DFT results

| crystal | symmetry | case | functional | remark | result |
|---|---|---|---|---|---|
| Ca2Nb3O8 | C2/m | neutral Ca vacancy, 26-atom cell | r2SCAN | - | avg. 1NN radial relaxation around the defect (+ outward, − inward) 0.180 Å; largest displacement of a host atom 0.528 Å |
| SrPd2Bi2 | P-1 | neutral strontium vacancy defect (Vac_Sr), supercell of 30 atoms | r2SCAN | - | avg. 1NN radial relaxation around the defect (+ outward, − inward) -0.004 Å; largest displacement of a host atom 0.118 Å |
| RbKAlF5 | Pmmm | neutral aluminum vacancy defect (Vac_Al), supercell of 32 atoms | r2SCAN | - | avg. 1NN radial relaxation around the defect (+ outward, − inward) 0.262 Å; largest displacement of a host atom 0.373 Å |
| TaVO5 | Pmc2_1 | neutral tantalum vacancy defect (Va_Ta), supercell of 28 atoms | PBEsol | - | avg. 1NN radial relaxation around the defect (+ outward, − inward) -0.005 Å; largest displacement of a host atom 0.807 Å |
| K3AuSe2 | R-3c | neutral gold vacancy defect (Vac_Au), supercell of 24 atoms | HSE06 | - | avg. 1NN radial relaxation around the defect (+ outward, − inward) -0.238 Å; largest displacement of a host atom 0.238 Å |
| Ti2Pd2Au2InAl | P-4m2 | neutral indium antisite on the palladium site (In_Pd), supercell of 32 atoms | r2SCAN | - | avg. 1NN radial relaxation around the defect (+ outward, − inward) 0.047 Å; largest displacement of a host atom 0.150 Å |
| MnCo7 | Fm-3m | neutral cobalt antisite on the manganese site (Co_Mn), supercell of 32 atoms | PBEsol | - | avg. 1NN radial relaxation around the defect (+ outward, − inward) -0.016 Å; largest displacement of a host atom 0.016 Å |
| Ca2Cu3Zn | Fmmm | neutral zinc antisite on the copper site (Zn_Cu) (site 1 of 2), supercell of 36 atoms | r2SCAN | - | avg. 1NN radial relaxation around the defect (+ outward, − inward) 0.031 Å; largest displacement of a host atom 0.050 Å |
| ZrPd6Ga | P4/mmm | neutral palladium vacancy defect (Vac_Pd) (next to 8 Pd and 4 Zr), supercell of 32 atoms | r2SCAN | - | avg. 1NN radial relaxation around the defect (+ outward, − inward) -0.040 Å; largest displacement of a host atom 0.046 Å |
| Fe7Al2 | P-3m1 | neutral Fe vacancy (next to 8 Fe), 36-atom cell | PBEsol | doubtful: the result may have an error that comes from the set-up or the analysis | avg. 1NN radial relaxation around the defect (+ outward, − inward) -0.093 Å |
| MgPtPdAg | Pmmm | neutral magnesium antisite on the palladium site (Mg_Pd), supercell of 32 atoms | r2SCAN | - | avg. 1NN radial relaxation around the defect (+ outward, − inward) 0.023 Å; largest displacement of a host atom 0.148 Å |
| CoP2O7 | C2 | neutral Co-on-P antisite, 30-atom cell | r2SCAN | - | avg. 1NN radial relaxation around the defect (+ outward, − inward) 0.186 Å; largest displacement of a host atom 0.271 Å |